Calculated properties

Crystal & System & Functional & Remark & Result \\
\hline
gas-phase silylation Ru(acac)2(CO)2 + SiH4 → Ru(SiH3)(acac)(CO)2 + Hacac & Hacac: acetylacetone (enol), acac: acetylacetonate & transition-state theory with Eckart tunneling on ωB97M-V//ωB97X-D3(BJ) & not checked against measurements; part of the path wasn't followed, so the barrier may be higher & decadic logarithm of the fraction of reactive collisions in the infinite-pressure limit at 100 °C -17.9; decadic logarithm of the fraction of reactive collisions in the infinite-pressure limit at 200 °C -15.0; decadic logarithm of the fraction of reactive collisions in the infinite-pressure limit at 300 °C -13.1; decadic logarithm of the fraction of reactive collisions in the infinite-pressure limit at 400 °C -11.7 \\
gas-phase abstraction Mo(PhEt)2 + OH → Mo(cyclo[C(CHCH3)CHCHCHCHCH])(PhEt) + H2O & PhEt: ethylbenzene & transition-state theory with Eckart tunneling on ωB97M-V//ωB97X-D3(BJ) & not checked against measurements; in ωB97M-V at 300 °C it's limited by collisions, so only an upper bound; overstated, as the saddle lies below the reactants & decadic logarithm of the fraction of reactive collisions in the infinite-pressure limit at 100 °C 0.0; decadic logarithm of the fraction of reactive collisions in the infinite-pressure limit at 200 °C 0.0; decadic logarithm of the fraction of reactive collisions in the infinite-pressure limit at 300 °C 0.0; decadic logarithm of the fraction of reactive collisions in the infinite-pressure limit at 400 °C 0.0 \\
gas-phase reaction Hf(CH3O)3Cp + C6H5OH → Hf(OC6H5)(CH3O)2Cp + CH3OH & second reactant: a molecular model of a phenolic hydroxyl; surface modeled: an oxidised carbon mask, or a resist & transition-state theory with Eckart tunneling on ωB97M-V//ωB97X-D3(BJ) & not checked against measurements; overstated, as the saddle lies below the reactants & decadic logarithm of the fraction of reactive collisions in the infinite-pressure limit at 100 °C -4.6; decadic logarithm of the fraction of reactive collisions in the infinite-pressure limit at 200 °C -5.2; decadic logarithm of the fraction of reactive collisions in the infinite-pressure limit at 300 °C -5.6; decadic logarithm of the fraction of reactive collisions in the infinite-pressure limit at 400 °C -5.8 \\
amorphous SiO2 with 4.1×10¹⁴ OH/cm² & reaction [C4H9O3P]H* + HfCp(NMe2)3 → [C4H9O3P]Hf(C5H5)(NMe2)2* + HNMe2 (HfCp(NMe2)3 = (cyclopentadienyl)tris(dimethylamido)hafnium) at a full inhibitor layer of butylphosphonic acid (bound by BuPO3H2 + OH* → PC4H10O3* + H2O; 3.4 per nm²), less one molecule per cell,, 10 Pa gas pressure, 1.45 nm² cell & transition-state theory on rev-vdW-DF2//r²SCAN+rVV10 & not checked against measurements; an upper limit; one patch of a glass that a learned potential made; the slab has a lower form; with estimated vibrations & log10 of the reactive sticking coefficient at 250 °C 0.0 \\
gas-phase protolysis MoO2Cl2 + (CH3)3CNH2 → MoO2((CH3)3CNH)Cl + HCl & - & transition-state theory with Eckart tunneling on ωB97M-V//ωB97X-D3(BJ) & this method missed its lab check on rates & decadic logarithm of the fraction of reactive collisions in the infinite-pressure limit at 100 °C -11.3; decadic logarithm of the fraction of reactive collisions in the infinite-pressure limit at 200 °C -10.3; decadic logarithm of the fraction of reactive collisions in the infinite-pressure limit at 300 °C -9.6; decadic logarithm of the fraction of reactive collisions in the infinite-pressure limit at 400 °C -9.0 \\
gas-phase abstraction pathway from MoOCl4 + CH3 to MoOCl3 + CH3Cl & - & transition-state theory with Eckart tunneling on ωB97M-V//ωB97X-D3(BJ) & not checked against measurements; overstated, as the saddle lies below the reactants & decadic logarithm of the fraction of reactive collisions in the infinite-pressure limit at 100 °C -2.4; decadic logarithm of the fraction of reactive collisions in the infinite-pressure limit at 200 °C -2.4; decadic logarithm of the fraction of reactive collisions in the infinite-pressure limit at 300 °C -2.4; decadic logarithm of the fraction of reactive collisions in the infinite-pressure limit at 400 °C -2.4 \\
bare Mo(110) & reaction MoO2Br2 → MoBr* + O* + O* + Br* (in which further bonds part too), 1.12 nm² cell, gas at 10 Pa & transition-state theory on rev-vdW-DF2//r²SCAN+rVV10 & this method missed its lab check on sticking probabilities; an upper limit; no saddle was found & log10 of the reactive sticking coefficient at 250 °C 0.0 \\
gas-phase reaction MoF6 + C6H5OH → Mo(OC6H5)F5 + HF & second reactant: a molecular model of a phenolic hydroxyl; surface modeled: an oxidised carbon mask, or a resist & transition-state theory with Eckart tunneling on ωB97M-V//ωB97X-D3(BJ) & not checked against measurements & decadic logarithm of the fraction of reactive collisions in the infinite-pressure limit at 100 °C -13.5; decadic logarithm of the fraction of reactive collisions in the infinite-pressure limit at 200 °C -11.9; decadic logarithm of the fraction of reactive collisions in the infinite-pressure limit at 300 °C -10.9; decadic logarithm of the fraction of reactive collisions in the infinite-pressure limit at 400 °C -10.1 \\